| Formula | Case | Theory | Remark | Result |
|---|---|---|---|---|
| reaction Ta((CH3)3CN)(N(CH3)2)3(NH3)* → Ta((CH3)3CN)(HN(CH3)2)(N(CH3)2)2(NH2)* on N-terminated ε-TaN(10-11) | - | optB88-vdW//rev-vdW-DF2 | the same calculation in rev-vdW-DF2 missed its lab check; a pose with a barely broken bond is lower; further bonds break past the saddle | activation barrier from the adsorbed reactant 1.03 eV |
| reaction Ni(dmap)* → Ni(CH3N(CH3)CH2C(CH3)O)* + H* on Al-terminated Ni2Al3(10-11) | dmap: 1-dimethylamino-2-propoxide | rev-vdW-DF2 | this method missed its lab check | activation barrier from the adsorbed reactant 1.50 eV |
| reaction Co(tmeda)Cl2* → Co(tmeda)Cl* + Cl* on Co/Si-terminated CoSi2(110) | tmeda: tetramethylethylenediamine | r2SCAN+rVV10//rev-vdW-DF2 | the same calculation in rev-vdW-DF2 missed its lab check; the top lies below the separated reactants or products | activation barrier from the adsorbed reactant -0.27 eV; energy of the transition state relative to the gas-phase reactant -2.15 eV |
| Hf(HBr)(NH)Br* → Hf(NH)Br* + HBr* on Hf/N-terminated HfN(100) | - | RPBE//rev-vdW-DF2 | freeing the products takes more than this barrier; a reactant or product has no intact minimum; further bonds break past the saddle | activation barrier from the adsorbed reactant 0.07 eV |
| decomposition of surface-bound Si₃H₈ to surface-bound SiH₃SiHSiH₃ and H on Si-terminated IrSi(011) (b < a < c) bearing an Si precoverage of 7.6 per nm² | 1.57 nm² cell | rev-vdW-DF2 | this method missed its lab check on clean surfaces' barriers | activation barrier from the adsorbed reactant 0.11 eV; reverse activation barrier from the separately adsorbed products 1.23 eV; energy of the transition state relative to the gas-phase reactant -0.49 eV |
| hydrogen loss from adsorbed N₂H₄ (N₂H₄* → NH₂NH* + H*) on the Rh(211) slab carrying 1.7 preadsorbed C5H4Me groups per nm² | 1.78 nm² cell | RPBE//rev-vdW-DF2 | the layer has a lower arrangement that the search missed | activation barrier from the adsorbed reactant 0.81 eV; reverse activation barrier from the separately adsorbed products 1.24 eV |
| Al(CH₃)₃F* → Al(CH₃)₂F* + CH₃* on Al/Ru-terminated RuAl(110) | - | optB88-vdW//rev-vdW-DF2 | the same calculation in rev-vdW-DF2 missed its lab check; a bond is so stretched that an adsorbate may be little more than its pieces | activation barrier from the adsorbed reactant 0.08 eV |
| cleavage of adsorbed SiH₂Cl₂ to adsorbed SiH₂Cl plus adsorbed Cl on Ru/Si-terminated CsCl-type RuSi(110) precovered to 16.5 Ru per nm² | 0.97 nm² cell | r2SCAN+rVV10//rev-vdW-DF2 | the same calculation in rev-vdW-DF2 missed its lab check on clean surfaces' barriers; the program warned about an electronic state; an adsorbed state may be short-lived; it may split as it lands; the surface itself rearranges; a lower path, on which other bonds change too, may exist; the path may rise further; only an estimate, as no saddle converged | activation barrier from the adsorbed reactant 0.60 eV |
| reaction PtO(Cp)* → Pt(Cp)* + O* on Pt(111) | - | r2SCAN+rVV10//rev-vdW-DF2 | the same calculation in rev-vdW-DF2 missed its lab check; an adsorbate's ring lies on the surface, and has nearly left its metal | activation barrier from the adsorbed reactant 0.42 eV |
| MoO₂Br₂(ads) → MoO₂Br(ads) + Br(ads) on Mo(110) at a B precoverage of 23.2 nm⁻² | 1.12 nm² cell | RPBE//rev-vdW-DF2 | a ligand has nearly left the adsorbed molecule; the saddle has no imaginary mode on a rigid slab | activation barrier from the adsorbed reactant 0.09 eV |
| decomposition of Ni(PF₃)₄* to Ni(PF₃)₃* + PF₃* on PF₃-covered Ni/Si-terminated NiSi(111) at 1.9 PF₃/nm² | 1.54 nm² cell | optB88-vdW//rev-vdW-DF2 | the same calculation in rev-vdW-DF2 missed its lab check on clean surfaces' barriers | activation barrier from the adsorbed reactant 1.03 eV; energy of the transition state relative to the gas-phase reactant 0.06 eV |
| the reaction Ti(N(CH3)2)3(Cp)* → Ti(N(CH3)2)3* + (Cp)* on N/Ti-terminated TiN(100) | - | RPBE//rev-vdW-DF2 | the saddle is mainly another motion than the bond's breaking; the reactant is unbound in this method, so this means little | activation barrier from the adsorbed reactant 0.46 eV |
| the reaction Si3H8* → SiH3SiHSiH3* + H* on Si-terminated tetragonal MoSi2(112) precovered with 14.5 F per nm² | 1.24 nm² cell | rev-vdW-DF2 | this method missed its lab check on clean surfaces' barriers; the surface itself rearranges; the layer rearranges into a lower form than its reference; the layer has a lower arrangement that the search missed; counts from the reactant's rearranged layer; may include a further rebuilding of the surface | activation barrier from the adsorbed reactant 1.26 eV |
| the reaction NH* → H* + N* on Al/Co-terminated CoAl(110) precovered with 6.6 AlCl per nm² | 0.91 nm² cell | optB88-vdW//rev-vdW-DF2 | the same calculation in rev-vdW-DF2 missed its lab check on clean surfaces' barriers; the barrier may be too high, as the path starts above the reactants' lowest state; the layer rearranges into a higher form than its reference, and a lower one may exist | activation barrier from the adsorbed reactant 1.82 eV; reverse activation barrier from the separately adsorbed products 1.66 eV; energy of the transition state less that on the clean surface, both relative to the gas 0.70 eV |
| reaction Ti(CH3NCH2)(N(CH3)2)* → Ti(N(CH3)2)* + CH3NCH2* on Si/Ti-terminated Ti5Si3(0001) | - | rev-vdW-DF2 | this method missed its lab check; the program warned about an electronic state | activation barrier from the adsorbed reactant 0.76 eV |
| reaction AlH2(hfac)* → AlH(hfac)* + H* on Cu(111) | hfac: hexafluoroacetylacetonate | rev-vdW-DF2 | this method missed its lab check; a bond is so stretched that an adsorbate may be little more than its pieces; the saddle is mainly another motion than the bond's breaking | activation barrier from the adsorbed reactant 0.02 eV |